With r²SCAN+rVV10, we obtain for the band of the bend of OH bonded to Si (mixed with the Si-O stretch of OH bonded to Si; bend of OH bonded to B; the highest in wavenumber of 3 such; 2 modes per cell) at the reacting site before the step B-O-H* + HfCl4 → B-O-HfCl3* + HCl (earlier: BCl3 binds at O-H and loses Cl as HCl, then H2O replaces the grafted group's Cl with OH, releasing HCl (twice)) on low-cristobalite SiO2(101) (single-silanol coverage: 4.9 nm⁻²) (A_cell = 1.6 nm²) (remark: such values missed their lab check in r2SCAN+rVV10) a harmonic vibrational frequency of the band's lowest mode of 992 1/cm and a harmonic vibrational frequency of the band's highest mode of 997 1/cm.
Calculations on the band of the bend of SiH bonded to three Si (6 modes per cell) beside the reacting site before the step SiHCl3(g) → SiCl3* + H* (at two bonded surface atoms (bare Si and bare Si)) on Si(110) with adsorbed H covering the rest of the surface (A_cell = 1.3 nm²) with r²SCAN+rVV10 yield a harmonic vibrational frequency of the band's lowest mode of 615 1/cm and a harmonic vibrational frequency of the band's highest mode of 642 1/cm.
With r²SCAN+rVV10, we obtain for the band of the O-H stretch of weakly hydrogen-bonded OH bonded to two Al (2 modes per cell) at the reacting site before the step O-H* + (O)2MoF4* → (O)3MoF3* + HF (earlier: MoF6 binds at O-H and loses F as HF, then the grafted group loses F as HF to another O-H) on hydroxylated α-Al2O3(0001), with 15.3 bridging OH per nm² (1.4 nm² cell) (remark: such values missed their lab check in r2SCAN+rVV10) a harmonic vibrational frequency of the band's lowest mode of 3790 1/cm and a harmonic vibrational frequency of the band's highest mode of 3805 1/cm.